Computed values

Formula  Symmetry  Case  expt.  Functional  Remark  Result
SrMoPO2  P4/mmm, no. 123  external pressure of 4 GPa  -  LDA  -  cell volume per atom 14.7 Å3/atom
MgCd2Cl6  C2/m, no. 12  keeping the MgZn2Cl6 lattice  -  r2SCAN  doubtful  directional harmonic mean hole mass ⟨1/mh*⟩⁻¹ 2.260 m_e
NaLaNiCuAs2  P-6m2, no. 187  +1.6% isotropic strain within the (0001) plane  -  PET-OMat-S (machine-learned potential)  -  E_strain 5.473 meV per atom; average in-plane stress (tensile positive) 2.579 GPa
CoPt7  I4/mmm, no. 139  -  -  EAM (force field)  -  bulk modulus B0 286 GPa
Ga2Al5P7  R3m  -  -  PET-OMAD-S (machine-learned potential)  -  heat of formation -0.52 eV per atom
Co2B3  P63/mmc, no. 194  -  -  WC  -  cell volume per atom 7.9 Å3/atom
Ti2Al3InN6  P1, no. 1  -  -  PBEsol  -  crystal density 4.429 g/cc; mean nearest-neighbor separation 1.919 Å; unit cell dimension a 5.510 Å; b 5.524 Å; cell length c 5.556 Å; mean distance between the titanium site and the 4 closest atoms 1.988 Å
Ti8MoWRh6  I4/mmm, no. 139  -  -  vdW-DF3-opt1  -  D(E) averaged from about 0.4 eV below to about 0.4 eV above EF 0.934 states/eV per atom
SrAu2Ga2  P4/nmm, no. 129  external pressure of 2 GPa  -  PBEsol  -  computed E_gap 0.00 eV
Mg7CuO8  R-3m, no. 166  external pressure of 15 GPa  -  r2SCAN  -  D(E) averaged from about 0.4 eV below to about 0.4 eV above EF 0.158 states/eV per atom; spin polarisation near the Fermi level -99.98 %; maximum atom-resolved spin moment 0.651 μB
HfZr3Mo2Si4  Amm2, no. 38  -2% isotropic strain within the (001) plane  -  r2SCAN  -  computed E_gap 0.00 eV
lanthanum diphosphide  Fm-3m, no. 225  -  -  PBEsol  -  frequency of the lowest Γ-point optical mode (negative values denote imaginary frequencies) 188.7 cm⁻¹
NbRu2Al3  P4/mmm, no. 123  -  -  LDA  -  D(E) averaged from about 0.2 eV below to about 0.2 eV above EF 0.706 states/eV per atom
NiMn2S4  C2/m  -  -  r2SCAN  not the ground state; doubtful  computed E_gap 0.00 eV
CuVF6  R-3, no. 148  keeping the CrVF6 lattice  -  PBEsol  -  maximum atom-resolved spin moment 0.372 μB
Mn5Fe2Co7  P4/mmm, no. 123  -  -  MEAM (force field)  -  bulk modulus B0 186 GPa
MnTa2Se4  C2/m, no. 12  -  -  BEEF-vdW  -  D(E) averaged from about 0.2 eV below to about 0.2 eV above EF 0.409 states/eV per atom; spin polarisation near the Fermi level 6.77 %; maximum atom-resolved spin moment 4.003 μB
CH4N2Se  P-421m  -  -  HSE12s  -  CBM effective mass 1.66 m_e
RuCu6Pd2  Immm, no. 71  -  -  r2SCAN  -  cell volume per atom 12.6 Å3/atom
MgV2O5  Cmcm, no. 63  +3.38% shear deformation between [001] and [100]  -  r2SCAN  -  maximum atom-resolved spin moment 1.023 μB; E_strain 3.995 meV per atom; shearing stress (τ) 2.986 GPa
NaCaIrH6  P42/mmc, no. 131  -  -  PBEsol  -  Voigt–Reuss–Hill shear modulus 30.98 GPa; Young's modulus E in the Hill approximation 76.03 GPa; maximum phonon frequency at Γ (simulation cell) 2041 cm⁻¹; relative energy vs. F-43m ordering 5.667 meV per atom; Voigt-Reuss-Hill Poisson ratio ν_VRH 0.227; speed of sound (longitudinal, polycrystalline) 4.285 km/s
IrBiTe  Pmn21, no. 31  -  -  SCAN  -  D(E) averaged from about 0.2 eV below to about 0.2 eV above EF 0.153 states/eV per atom
ordered Sn1.5Si1.5C4  R3m, no. 160  -  -  r2SCAN  -  cell volume per atom 12.2 Å3/atom
Cs2LiMnCl6  Fm-3m, no. 225  -  -  r2SCAN  -  magnetic moment 0.40 μ_B/atom
C4H12Br4FeP  F-43m  +2% biaxial strain in the (001) plane  -  r2SCAN+D3(BJ)  without LO-TO splitting  maximum zone-center phonon frequency (no LO-TO splitting) 3136 cm⁻¹
Hf4ScGaN2  P-6m2  +1% uniaxial strain along [1-100]  -  r2SCAN  -  unit cell dimension a 3.244 Å; cell length c 14.60 Å; crystal density 10.76 g/cc; mean nearest-neighbor separation 2.435 Å; d_min(Hf–first shell) 2.218 Å; maximum distance from Hf to its first-shell neighbors 2.287 Å
KPdF6  R-3m, no. 166  -  -  r2SCAN  -  computed E_gap 0.00 eV
Co5PdCu2  R3m  -  -  r2SCAN  -  heat of formation 0.04 eV per atom
hcp Cu  P63/mmc  -  Cu (Fm-3m): bulk modulus 140 GPa (293 K, soft)  EAM (force field)  -  bulk modulus B0 143 GPa
Sr4Bi3SbO14  C2/m, no. 12  -  -  SevenNet-l3i5 (machine-learned potential)  -  Voigt–Reuss–Hill shear modulus 59.69 GPa; Young's modulus E in the Hill approximation 149.7 GPa; Voigt-Reuss-Hill Poisson ratio ν_VRH 0.254; speed of sound (longitudinal, polycrystalline) 5.283 km/s; transverse acoustic velocity vT in polycrystalline form 3.033 km/s; θD^el 403.2 K
C6H4BrAsO2  P1  at 2 GPa  -  rVV10  -  directional harmonic mean hole mass ⟨1/mh*⟩⁻¹ 1.628 m_e
MnIrZn4  C2/m  +1.5% uniaxial strain along [100], other dimensions held  -  r2SCAN  -  magnetic moment 0.00 μ_B/atom